DFT results

At the PBEsol on rescaled r2SCAN geometries level, S migration by the interstitial mechanism in ZrSi2 (space group Cmcm) (at rest S takes a site of Si and pushes that atom out) (remark: not checked against measurements) shows a diffusion barrier in the (010) plane without zero-point correction of 1.08 eV and a ZPE-corrected (010) in-plane migration barrier (ZPE from r2SCAN) of 1.07 eV.

At the RPBE on rescaled r2SCAN geometries level, C migration by the interstitial mechanism in TiSi2 (space group Cmcm) (remark: not checked against measurements) shows a diffusion barrier in the (010) plane without zero-point correction of 1.62 eV and a ZPE-corrected (010) in-plane migration barrier (ZPE from r2SCAN) of 1.58 eV.